{"formula": "TaNb₂Sn", "sg": "#129", "xc": "r2SCAN", "magnetic moment per atom [Bohr magnetons per atom]": 0.00}
{"formula": "rubidium tellurate", "sg": "#12", "xc": "HSE06", "magnetic moment per atom [Bohr magnetons per atom]": 0.00}
{"formula": "CdFe₁₅TiGe₇O₃₂", "sg": "#8", "xc": "r2SCAN+U", "magnetic moment per atom [Bohr magnetons per atom]": 0.00}
{"formula": "Ni₂GaSi", "sg": "#4", "xc": "r2SCAN", "magnetic moment per atom [Bohr magnetons per atom]": 0.00}
{"formula": "Na₂Nb₃O₆", "sg": "#193", "xc": "r2SCAN", "magnetic moment per atom [Bohr magnetons per atom]": 0.00}
{"formula": "Y₈Rh₃Pd₂₁", "sg": "#123", "xc": "r2SCAN", "magnetic moment per atom [Bohr magnetons per atom]": 0.00}
{"formula": "PrGa2Al2", "sg": "I4/mmm", "xc": "r2SCAN", "remark": "4f moments left out", "magnetic moment per atom [Bohr magnetons per atom]": 0.00}
{"formula": "Zr₂TiSi₂", "sg": "#127", "xc": "r2SCAN", "magnetic moment per atom [Bohr magnetons per atom]": 0.00}